Simulation summary

Task: estimate the r²SCAN-D4//ωB97X-D3(BJ) result for the gas-phase dissociative electron attachment e⁻ + Cp → C5H4⁻ (SMILES [C]1C=CC=C1) + H (parent molecule: cyclopentadienyl radical) (remark: not checked against measurements).
Answer: reaction threshold energy from thermochemistry at 0 K 2.99 eV

Task: estimate the optB88-vdW//r²SCAN+rVV10 result for the reaction [C2H3O2]* + Ru(tmm)(CO)3 → [C2H3O2]Ru(tmm)(CO)2* + CO (Ru(tmm)(CO)3 = tricarbonyl(trimethylenemethane)ruthenium) at a full inhibitor layer of acetic acid (bound by AcOH + OH* → C2H3O2* + H2O; 4.5 per nm²), less one molecule per cell, on hydroxylated monoclinic ZrO2(-111) facet bearing 4.5 bridging OH groups per square nanometer (A = 1.33 nm² per cell) (remark: not checked against measurements; an unconfirmed saddle).
Answer: E_TS relative to the separated reactants 0.93 eV and activation barrier relative to the adsorbed state 1.97 eV

Task: estimate the a collision-limit estimate on ωB97M-V//PBE0-D3(BJ) result for the gas-phase reaction Fe(triaz)3 → Fe(triaz)2 + triaz (triaz: 1,3-diisopropyltriazenido) (remark: not checked against measurements; the functionals disagree widely; a ground state's spin is unsure).
Answer: upper bound on log10(k∞/s⁻¹) at 200 °C 4.7, upper bound on log10(k∞/s⁻¹) at 300 °C 8.3 and upper bound on log10(k∞/s⁻¹) at 400 °C 10.8

Q: What does DD-PBE0 on HSE06 geometries give for the silicon vacancy in alpha-quartz SiO2 (charge -1, spin 1/2, about C1 symmetry, nucleus: Si with 4 O at 1.61 to 1.64 Å, 3.68 Å from the atom with the most spin) (remark: this charge is never the stable one; the isotropic part lacks core polarization)?
A: The ²⁹Si a_iso is 0.92 MHz and the anisotropic ²⁹Si hyperfine constant b (A∥ = a + 2b) is 0.20 MHz.

Q: What does r²SCAN+rVV10 give for pseudomorphic Re on Al(110) (3 monolayers)?
A: The work function, φ is 4.50 eV, the shortest distance between the first layer and substrate Al atoms is 2.67 Å, the abs(m_s) per atom in the topmost layer, Hirshfeld partitioning is 0.00 μ_B and the d-band centre of the outermost atomic layer, referenced to the Fermi energy is -0.83 eV.

Task: estimate the ωB97M-V/SMD//B3LYP-D4 result for neutral aqueous hydrolysis of Si(OH)3–OSi(OH)3 (a cluster mimicking SiO2) at the Si–O bond (no further explicit waters, etchant at 1 mol/L, associative path) (remark: this method missed its lab check).
Answer: Gibbs free energy of association of the separated reactants into the reactant complex at 25 °C 2.9 kJ/mol, Gibbs free energy change at 25 °C from the separated reactants to transition state 1 (Si-O bond-forming step) 95.9 kJ/mol, ΔG_IM relative to the sum of the isolated reactants (adduct intermediate, T = 25 °C) 91.1 kJ/mol, Gibbs free energy of TS2 (Si–O bond cleavage with H transfer) relative to the separated reactants at 25 °C 135.2 kJ/mol and free energy of the product complex with respect to the isolated reactants at 25 °C 25.1 kJ/mol

Q: What does r²SCAN+rVV10//rev-vdW-DF2 give for CH3C(C)(CH3)NH2_ads on iridium (111) (remark: the same calculation in rev-vdW-DF2 missed its lab check)?
A: The E_form (ref. CH4(g), NH3(g), H2(g)) is 2.04 eV.

Q: What does HSE06 give for a pair made of a carbon interstitial defect and zinc on a lattice site in diamond cubic Si [Fd-3m, no. 227] (charge -1, spin 1/2, about C2v symmetry, nucleus: Si with 1 Zn at 2.29 Å and 3 Si at 2.32 to 2.33 Å, 3.5 Å from the atom with the most spin, mean of 2 alike) (remark: a lower, rearranged state exists; the isotropic part lacks core polarization)?
A: The weakest principal silicon-29 hyperfine coupling is -53.5 MHz, the ²⁹Si A-tensor principal component of second-largest magnitude is -53.5 MHz and the largest-magnitude principal component of A(²⁹Si) is -66.5 MHz.

Q: What does PBEsol give for the band of the C-H stretch of CH3 bonded to O (mixed with the antisymmetric C-H stretch of CH3 bonded to O; one mode per cell) at the reacting site after the step N-H* + Hf(OMe)4 → N-Hf(OMe)3* + MeOH on β-Si3N4(0001) with 6.0 NH2 and 6.0 NH per nm² (1.5 nm² cell) (remark: such values missed their lab check in r2SCAN+rVV10; the product may have lower forms)?
A: The band position (harmonic approximation) is 2905 cm-1.

Q: What does r²SCAN give for a free-standing 3.04 nm thick (100) film of Cu [Fm-3m] (17 atomic layers, 300 K, current along [011]) (remark: not checked against measurements)?
A: The ballistic conductance per unit width is 45.5 G₀/nm, the area-normalized ballistic conductance is 1.16 ×10¹⁵ S/m², the area-normalized ballistic conductance relative to bulk is 0.988 and the conductivity normalised by its bulk value at the same constant τ is 0.936.

Q: What does harmonic transition-state theory on RPBE//rev-vdW-DF2 give for SiCl3I* ⟶ SiCl3* + I* at the Si-terminated (011) facet of IrSi (lattice constants b < a < c)?
A: The log10 of the reverse rate constant in s⁻¹ at 300 °C, per site at unit coverages is -3.7 and the log10 of the reactive sticking coefficient at 300 °C is -10.6.

Q: What does r²SCAN+rVV10 give for the reaction Mo(CO)6 → Mo(CO)5* + CO* at a full inhibitor layer of butanal (bound by butanal → C4H7O* + ½ H2; 4.0 per nm²), less one molecule per cell, on bare W(110) (1.48 nm² cell) (remark: not checked against measurements)?
A: The reaction energy from the separated reactants to the adsorbed products is -3.42 eV.

Task: estimate the scalar-relativistic CCSD(T) result for a two-atom system of uncharged Be and Sn in free space (lowest state found, E(AB) − E(A) − E(B)) (remark: not checked against measurements).
Answer: interatomic potential energy U(r) at r = 0.9 Å 65.24 eV, interatomic potential energy U(r) at r = 1 Å 43.16 eV, interatomic potential energy U(r) at r = 1.1 Å 29.38 eV, interatomic potential energy U(r) at r = 1.2 Å 20.36 eV, interatomic potential energy U(r) at r = 1.3 Å 14.21 eV and interatomic potential energy U(r) at r = 1.4 Å 9.898 eV

Q: What does HSE06 (partly with r²SCAN force constants) + T-matrix and Boltzmann transport give for H on C's site in C [Fd-3m] (charge +1, H relaxed off the site, no free-carrier scattering, 1e20 defects/cm³) (remark: the same calculation in r2SCAN missed its lab check on dopants that give free carriers; from a small supercell, whose images affect the defect strongly)?
A: The average phonon-defect relaxation rate 1/τ at 4 THz, force-constant change only is 0.59 ns⁻¹, the average phonon-defect relaxation rate 1/τ at 6 THz, force-constant change only is 3.9 ns⁻¹, the average phonon-defect relaxation rate 1/τ at 8 THz, force-constant change only is 31 ns⁻¹, the average phonon-defect relaxation rate 1/τ at 12 THz, force-constant change only is 110 ns⁻¹, the average phonon-defect relaxation rate 1/τ at 16 THz, force-constant change only is 190 ns⁻¹ and the average phonon-defect relaxation rate 1/τ at 24 THz, force-constant change only is 120 ns⁻¹.

Task: estimate the r²SCAN on r²SCAN+rVV10 geometries result for an N atom (bonded to 2 C and Hf, and to Ga of the surface) of intact adsorbed Hf(NMe2)4 on amorphous InGaZnO4 with 6.9 OH per nm² (coverage 0.86 per nm²) (remark: one small patch, and a learned potential made the glass; the surface is metastable, as it has a lower form).
Answer: ground-state q_Bader(N) -1.28 e, Bader charge on core-ionised N, counting the hole's positive charge -1.21 e and Bader electron gain ΔN of the adsorbate in response to core ionization (overestimates the transferred charge) 0.23

Task: estimate the PBEsol ΔSCF on r²SCAN geometries result for a Ti atom (bonded to 1 H at 1.92 Å and 5 N at 1.99 to 2.16 Å; bonded to the added H; 2.1 Å into the electrode from the electrode's outer plane) at interstitial H (2.7 Å into the electrode from the electrode's outer plane) in a stack of stack of HfO2 (monoclinic, (010) orientation) between TiN(001) electrodes with its oxygen content raised by 3.7 atoms/nm² (remark: atoms' shifts narrowly missed their lab check; one small model of the interface).
Answer: Ti 2p3/2 XPS peak position in binding energy (E_F = 0, calibrated to one measured peak) 455.31 eV, Ti 2p core-level shift relative to the mean binding energy inside the defect-free electrode -0.12 eV, initial-state contribution to the Ti 2p core-level shift relative to the mean line position inside the electrode without the defect -0.11 eV and final-state (FS) part of the titanium 2p photoemission shift from the average line inside the electrode before the defect is introduced -0.01 eV